First-principles data

Compound & Symmetry & System & Functional & Remark & Result \\
\hline
Li3Ni(PO4)2 & C2/m & - & HSE06 & - & calculated band gap 0.9 eV \\
NaAlW$_2$O$_8$ & C2/c & - & r2SCAN & - & rms displacement at 298 K (W, a) 0.074 Å; rms displacement at 298 K (W, b) 0.080 Å; rms displacement at 298 K (W, c) 0.096 Å; rms displacement at 298 K (O, a) 0.115 Å; rms displacement at 298 K (O, b) 0.113 Å; rms displacement at 298 K (O, c) 0.124 Å \\
Pb2Ti3O8 & C2/m & Cl on O's site, site 4i at 0.4 0 0.54, in the growth that favours it most & r2SCAN+rVV10 with HSE06 band edges & further charges may be stable & formation energy with Fermi level at valence band top (charge +1) -0.79 eV \\
Rb$_2$AuHCl$_6$ & I4/mmm & 197Au Mössbauer parameters & r2SCAN+rVV10 & - & quadrupole splitting (Au) -0.38 mm/s; field gradient Vzz (Au) -3.62 ×10²¹ V/m²; field gradient's asymmetry (Au) 0.00 \\
P4mm BaTiO3(100) on Fm-3m SnF3(100) & - & - & r2SCAN+rVV10 & - & interface dipole -1.32 eV \\
K$_2$AuTlO & P2$_1$/m & - & r2SCAN+rVV10 shifted to the HSE06 gap & - & refractive index at 589 nm 2.33 \\
Ba$_5$Sn$_2$Bi & I4/mcm & - & r2SCAN & - & energy of formation -0.9 eV/atom \\
Ag2GaBO4 & I-4 & Ga on Ag's site, site 2a at 0 0 0 & r2SCAN with HSE06 band edges & further charges may be stable & transition level above valence band (+1/0) 2.04 eV \\
Co7Ni2Ir & C2/m & 193Ir Mössbauer spectrum & r2SCAN & - & quadrupole splitting (Ir) -1.46 mm/s; field gradient Vzz (Ir) -9.23 ×10²¹ V/m²; field gradient's asymmetry (Ir) 0.41 \\
BaGa(PO$_4$)$_2$ & P$\bar{3}$ & - & r2SCAN & - & spin wave stiffness 551 meV Å²; exchange stiffness 1.4 pJ/m \\
FeIr$_3$ & P6$_3$/mmc & - & r2SCAN & - & field gradient Vzz (Ir) 1.82 ×10²¹ V/m²; field gradient's asymmetry (Ir) 0.68; quadrupole coupling size (Ir) 36.0 MHz; highest NQR line (Ir) 19.3 MHz \\
YHfIrO$_6$ & P$\bar{3}$1c & - & r2SCAN & - & Curie Weiss temperature 17 K \\